Q: What does DFT (r2SCAN) give for monoclinic SrCa4O5 (C2/m, no. 12)?
A: The strongest infrared line is 231 cm-1, the strongest infrared line's intensity is 1543 km/mol, the total infrared intensity is 6816 km/mol and the highest polar longitudinal frequency is 553 cm-1.

Task: estimate the DFT (r2SCAN) result for BaPd(SO4)2 (C2/m).
Answer: strongest infrared line 940 cm-1, strongest infrared line's intensity 3479 km/mol, total infrared intensity 7743 km/mol and highest polar longitudinal frequency 1288 cm-1

Task: estimate the DFT (r2SCAN) result for monoclinic ScSnF7 (P2_1, no. 4).
Answer: strongest infrared line 550 cm-1, strongest infrared line's intensity 498 km/mol, total infrared intensity 3294 km/mol and highest polar longitudinal frequency 665 cm-1

Q: What does r²SCAN+rVV10 and r²SCAN give for tetragonal Cs3ZnCl5 (I4/mcm, no. 140)?
A: The strongest infrared line is 291 cm-1, the strongest infrared line's intensity is 235 km/mol, the total infrared intensity is 836 km/mol and the highest polar longitudinal frequency is 310 cm-1.

Q: What does r²SCAN+rVV10 and r²SCAN give for orthorhombic YAuSe2 (Pmn2_1, no. 31)?
A: The strongest infrared line is 167 cm-1, the strongest infrared line's intensity is 320 km/mol, the total infrared intensity is 1043 km/mol and the highest polar longitudinal frequency is 239 cm-1.

Q: What does DFT (r2SCAN) give for AgRhF4 (C2/c)?
A: The strongest infrared line is 478 cm-1, the strongest infrared line's intensity is 308 km/mol, the total infrared intensity is 1168 km/mol and the highest polar longitudinal frequency is 582 cm-1.

Task: estimate the r²SCAN+U and HSE06 result for triclinic MnIn2GaO6 (P1, no. 1).
Answer: strongest infrared line 466 cm-1, strongest infrared line's intensity 1572 km/mol, total infrared intensity 7651 km/mol and highest polar longitudinal frequency 686 cm-1

Task: estimate the DFT (r2SCAN) result for tetragonal AgZn2GaO4 (I-42m, no. 121).
Answer: strongest infrared line 432 cm-1, strongest infrared line's intensity 1714 km/mol, total infrared intensity 4124 km/mol and highest polar longitudinal frequency 664 cm-1

Q: What does r²SCAN+U and HSE06 give for monoclinic VO(SeO3) (P2_1/c, no. 14)?
A: The strongest infrared line is 893 cm-1, the strongest infrared line's intensity is 980 km/mol, the total infrared intensity is 5151 km/mol and the highest polar longitudinal frequency is 996 cm-1.

Task: estimate the DFT (r2SCAN) result for monoclinic Bi2ZnO4 (C2/m, no. 12).
Answer: strongest infrared line 133 cm-1, strongest infrared line's intensity 1615 km/mol, total infrared intensity 5745 km/mol and highest polar longitudinal frequency 588 cm-1

Q: What does DFT (r2SCAN) give for tetragonal Cs2CaH4 (I4/mmm, no. 139)?
A: The strongest infrared line is 503 cm-1, the strongest infrared line's intensity is 3979 km/mol, the total infrared intensity is 12234 km/mol and the highest polar longitudinal frequency is 1104 cm-1.

Task: estimate the r²SCAN+rVV10 and r²SCAN result for orthorhombic CH4CsN3 (Pnma, no. 62).
Answer: strongest infrared line 3353 cm-1, strongest infrared line's intensity 1450 km/mol, total infrared intensity 5421 km/mol and highest polar longitudinal frequency 3444 cm-1

Q: What does DFT (r2SCAN) give for monoclinic LaS2?
A: The strongest infrared line is 197 cm-1, the strongest infrared line's intensity is 378 km/mol, the total infrared intensity is 1321 km/mol and the highest polar longitudinal frequency is 298 cm-1.

Task: estimate the r²SCAN+rVV10 and PBEsol+U result for MnGa2Te3S (P1).
Answer: strongest infrared line 314 cm-1, strongest infrared line's intensity 414 km/mol, total infrared intensity 1545 km/mol and highest polar longitudinal frequency 333 cm-1

Q: What does DFT (r2SCAN) give for monoclinic Y(SeO4)F (C2/m, no. 12)?
A: The strongest infrared line is 795 cm-1, the strongest infrared line's intensity is 815 km/mol, the total infrared intensity is 3777 km/mol and the highest polar longitudinal frequency is 1021 cm-1.

Task: estimate the DFT (r2SCAN) result for triclinic NaZn2(HPO4)(PO4) (P-1, no. 2).
Answer: strongest infrared line 3147 cm-1, strongest infrared line's intensity 2464 km/mol, total infrared intensity 9600 km/mol and highest polar longitudinal frequency 3192 cm-1